Simulation summary

clean TiN(100), MoO2Cl2 adsorbed on a full inhibitor layer of 3-hexyne (bound by hexyne → C6H9* + ½ H2; 2.8 per nm²), less one molecule per cell,, 1.78 nm² slab cell, gas phase at 10 Pa | transition-state theory on rev-vdW-DF2//r2SCAN+rVV10 (remark: not checked against measurements; its electronic state is in doubt; with estimated vibrations) | lg θ_eq for molecular adsorption at 400 °C, with no reactions considered: 0.0
gaseous SeO2F2, name: difluorodioxoselenium | PBE0-D3(BJ)//ωB97X-D3(BJ) (remark: this method's mean absolute error is over its lab check's limit) | AEA: 2.93 eV
ZnO (zinc oxide) (space group P63mc), slip by 1/3[-12-10] on the (10-10) plane, slip between atomic layers 1.86 Å apart, 2% in-plane biaxial compression | DFT (r2SCAN) (remark: not checked against measurements) | unstable SFE with out-of-plane relaxation only: 976 mJ/m² | fraction of the full slip at which the generalized stacking fault energy peaks, relaxed only along the normal: 0.5 | maximum restoring stress, relaxation along the plane normal only: 10.38 GPa
β polymorph of Ga2O3 (C2/m) with 9.5×10²⁰ cerium atoms per cm³ in place of 2.5% of its gallium atoms, dopants: neutral and periodic, site neighbors: 6 O, lattice: undoped r2SCAN, SOC: off | TASK on r2SCAN geometries (remark: not checked against measurements; dopant states pin the Fermi level, so the carrier count is an estimate) | conduction-band shift ΔE_c relative to the undoped crystal, aligned at the host cores: 0.089 eV | unfolded spectral weight of the conduction band minimum: 94 % | proportion of the CBM wavefunction residing on Ce: 0.4 % | exchange splitting of the conduction band minimum (minority minus majority spin): 0.005 eV
(Sc, Sb) co-doped rutile TiO2 with 2 Sc and 2 Sb on Ti sites in 8 formula units, lowest arrangement found, stress-free, space group C2/m, the ideal rutile cell's axes a ≤ b, single domain at 0 K and fixed strain | DFT (LDA) (remark: the same calculation in r2SCAN+rVV10 missed its lab check; undoped rutile TiO2 comes out much too soft) | lowest principal static dielectric constant: 32.0 | second-largest principal static dielectric constant: 36.3 | largest principal component of the total (electronic + ionic) static dielectric tensor: 55.2
one F atom filling a single Ru vacancy 2.1 Å beneath the Al/Ru-terminated (110) facet of RuAl, off-site relaxation of F | rev-vdW-DF2 (remark: this method missed its lab check on pure metals) | substitutional formation energy E_f (μ_F from gaseous HF minus 1/2 H2, μ_Ru from bulk solid Ru): 1.76 eV | solute segregation energy (zero at the corresponding site 4.2 Å deep, negative where this site is more stable): -0.57 eV
gas-phase reaction BF(OH)2 → BF(OH) + OH | CCSD(T)//PBE0-D3(BJ) (remark: not checked against measurements) | ΔH_diss(298 K) of the bond: 618.5 kJ/mol
Rh(CH3NC(CH3)NCH2)* → Rh* + CH3NC(CH3)NCH2* on Rh(111) | r2SCAN+rVV10//rev-vdW-DF2 (remark: the same calculation in rev-vdW-DF2 missed its lab check; the slab's lower magnetic state isn't used) | reaction barrier measured from the adsorbed reactant: 0.35 eV